Calculated properties

* freestanding (110)-oriented HfO₂ thin film 5 cation layers thick, cut from the ferroelectric orthorhombic Pca2_1 phase, uncapped clean surfaces, c-axis polar: LDA on r2SCAN+rVV10 geometries (remark: not checked against measurements) surface energy per unit area (mean of both faces) 2.02 J m-2, excess energy over the monoclinic bulk crystal (space group P21/c) 970.4 meV per cation, ΔE_bulk of the parent phase relative to the m-phase (P21/c) 48.6 meV per cation, size of the vacuum-level shift from one face to the other 0.10 eV
* Al₃Ti (001) surface (I4/mmm), outer planes as cut: AlTi/Al2/AlTi/Al2 at depths of 0.0/2.2/4.3/6.5 Å, axes: 3.8 × 3.8 × 8.6 Å: rev-vdW-DF2 (remark: not checked against measurements) surface energy per unit area (at mid-range chemical potentials) 2.40 J m-2, surface energy per unit area (Al-poor limit) 2.24 J m-2, surface energy per unit area (Al-rich limit) 2.57 J m-2
* TiSi (101) surface (Pnma), outer planes as cut: TiSi/Si/Si/Si at depths of 0.0/0.4/1.2/1.5 Å, axes: 6.5 × 3.6 × 5.0 Å: r2SCAN+rVV10//rev-vdW-DF2 (remark: not checked against measurements) surface energy per unit area (at mid-range chemical potentials) 2.07 J m-2
* freestanding (010)-oriented ZrO₂ thin film 6 cation layers thick, cut from the ferroelectric orthorhombic Pca2_1 phase, bulk P along [001], NH-substituted surfaces (2 O replaced per 27 Å² on each): r2SCAN on r2SCAN+rVV10 geometries (remark: not checked against measurements) surface energy per unit area (mean of both faces, relative to the crystal and free NH3 and H2O at 0 K) 3.00 J m-2, energy with respect to the bulk monoclinic (P21/c) phase and isolated NH₃ and H₂O molecules at 0 K 886.2 meV per cation, ΔE_bulk of the parent phase relative to the m-phase (P21/c) 50.0 meV per cation, reaction energy relative to the bare film per O replaced by NH, with NH₃ consumed and H₂O released (negative if favorable) 0.950 eV
* isolated slab of 6 cation layers cleaved from bulk brookite TiO₂ parallel to (001), H₂O adsorbed on both surfaces at 5 per 50 Å² each, indexed to lattice parameters 9.2, 5.4 and 5.1 Å: PBEsol on r2SCAN+rVV10 geometries (remark: the same calculation in r2SCAN+rVV10 missed its lab check) surface energy per unit area (mean of both faces, relative to the crystal and free H2O at 0 K) -0.52 J m-2, average adsorption energy E_ads per H₂O molecule, referenced to the clean slab (negative if favourable) -0.968 eV
* unsupported 12-cation-layer Hf₀.₅Zr₀.₅O₂ (110) slab cleaved from the monoclinic P21/c phase, alternating Hf and Zr planes, bare surfaces: r2SCAN on r2SCAN+rVV10 geometries (remark: not checked against measurements) surface energy per unit area (mean of both faces) 1.58 J m-2, excess energy over the monoclinic bulk crystal (space group P21/c) 313.9 meV per cation, ΔE_bulk of the parent phase relative to the m-phase (P21/c) 0.3 meV per cation, size of the vacuum-level shift from one face to the other 0.11 eV
* HfSi (Pnma), (201) surface, outer planes as cut: HfSi/Hf/Hf/HfSi at depths of 0.0/0.6/0.7/1.3 Å, axes: 6.9 × 3.8 × 5.2 Å: optB88-vdW//rev-vdW-DF2 (remark: not checked against measurements) surface energy per unit area (at mid-range chemical potentials) 2.65 J m-2
* (110)-cut slab of B1-MgO (Fm-3m) with 9 cationic layers and vacuum on both sides, bare surfaces: r2SCAN+rVV10 (remark: not checked against measurements) surface energy per unit area (mean of both faces) 2.71 J m-2, energy relative to the bulk rock salt (Fm-3m) phase 465.1 meV per cation, size of the vacuum-level shift from one face to the other 0.00 eV
* free-standing (01-11) film of 2 cation layers cut from hexagonal (P-3m1) La2O3, indexing cell: 3.9 × 3.9 × 6.1 Å, adsorbates: none: r2SCAN on r2SCAN+rVV10 geometries (remark: not checked against measurements) surface energy per unit area (mean of both faces) 0.72 J m-2, energy relative to the bulk hexagonal (P-3m1) phase 617.7 meV per cation, size of the vacuum-level shift from one face to the other 0.00 eV
* Mo₅Si₃ (110) surface (I4/mcm), outer planes as cut: Si2/Mo2/Si/Mo2 at depths of 0.0/1.0/1.1/2.1 Å, axes: 9.7 × 9.7 × 4.9 Å: optB88-vdW//rev-vdW-DF2 (remark: not checked against measurements) surface energy per unit area (at mid-range chemical potentials) 2.03 J m-2
* CuAl2 (I4/mcm), (100) surface, outer planes as cut: Cu2/Al2/Al2/Cu2 at depths of 0.0/1.0/2.1/3.0 Å, axes: 6.0 × 6.0 × 4.9 Å: r2SCAN+rVV10//rev-vdW-DF2 (remark: not checked against measurements; in this method the crystal is unstable against its neighbouring phases) surface energy per unit area (at mid-range chemical potentials) 1.94 J m-2
* free-standing SnO₂(100) thin film (rutile, P42/mnm, 6 cation layers), 2×1 slab, coverage of 2 HF per 30 Å² on each face: r2SCAN+rVV10 (remark: not checked against measurements) surface energy per unit area (mean of both faces, relative to the crystal and free HF at 0 K) -0.52 J m-2, energy relative to bulk rutile (P42/mnm) and isolated HF at 0 K -165.7 meV per cation, average adsorption energy E_ads per HF molecule, referenced to the clean slab (negative if favourable) -2.092 eV
* Cu (Fm3̄m), (7 1̄ 1)-oriented surface, miscut from (100), without reconstruction: PBEsol (remark: not checked against measurements) surface energy per unit area 1.87 J m-2
* free-standing GeO₂(101) thin film (rutile, P42/mnm, 6 cation layers), 2×1 slab, coverage of 2 H₂O per 46 Å² on each face: LDA on r2SCAN+rVV10 geometries (remark: the same calculation in r2SCAN+rVV10 missed its lab check) surface energy per unit area (mean of both faces, relative to the crystal and free H2O at 0 K) 0.37 J m-2, average adsorption energy E_ads per H₂O molecule, referenced to the clean slab (negative if favourable) -2.277 eV
* ScSi (Cmcm), (010) surface, outer planes as cut: Sc/Sc/Si/Si at depths of 0.0/2.2/2.8/4.4 Å, axes: 4.0 × 9.9 × 3.7 Å: r2SCAN+rVV10//rev-vdW-DF2 (remark: not checked against measurements) surface energy per unit area (at mid-range chemical potentials) 2.97 J m-2
* freestanding Al₂O₃ thin film with (100) surfaces and 6 cation layers derived from the bulk θ structure (C2/m), indexed with a = 11.8 Å, b = 2.9 Å, c = 5.6 Å, (2×1) slab, each surface with 5 adsorbed H₂O per 33 Å²: LDA on r2SCAN+rVV10 geometries (remark: the same calculation in r2SCAN+rVV10 missed its lab check) surface energy per unit area (mean of both faces, relative to the crystal and free H2O at 0 K) -1.79 J m-2, average adsorption energy E_ads per H₂O molecule, referenced to the clean slab (negative if favourable) -1.100 eV
* VSi₂ (101̄1) surface (P6₂22), outer planes as cut: VSi/Si/Si2/Si at depths of 0.0/0.5/1.1/1.7 Å: r2SCAN+rVV10//rev-vdW-DF2 (remark: not checked against measurements) surface energy per unit area (at mid-range chemical potentials) 2.60 J m-2
* (100)-cut slab of B1-GaN (Fm-3m) with 6 cationic layers and vacuum on both sides, bare surfaces: r2SCAN+rVV10 (remark: not checked against measurements) surface energy per unit area (mean of both faces) 1.40 J m-2, ΔE vs. bulk WZ (P63mc) 1127.0 meV per cation, energy of the crystal that it was cut from relative to the bulk wurtzite (P63mc) phase 867.8 meV per cation, size of the vacuum-level shift from one face to the other 0.00 eV
* RhSi (Pnma), (100) surface, outer planes as cut: Rh2/Si/Si/Rh2 at depths of 0.0/1.0/1.8/2.8 Å, axes: 5.6 × 3.1 × 6.4 Å: r2SCAN+rVV10//rev-vdW-DF2 (remark: not checked against measurements) surface energy per unit area (at mid-range chemical potentials) 3.29 J m-2
* RuAl (Pm-3m), (111) surface, outer planes as cut: Al/Ru/Al/Ru at depths of 0.0/0.9/1.7/2.6 Å: RPBE//rev-vdW-DF2 (remark: not checked against measurements) surface energy per unit area (at mid-range chemical potentials) 2.23 J m-2
* Ni₂Si (011) surface (Pnma), outer planes as cut: Si2/Ni2/Ni2/Ni2 at depths of 0.0/0.2/1.0/1.4 Å, axes: 5.0 × 3.7 × 7.0 Å: r2SCAN+rVV10//rev-vdW-DF2 (remark: not checked against measurements) surface energy per unit area 2.70 J m-2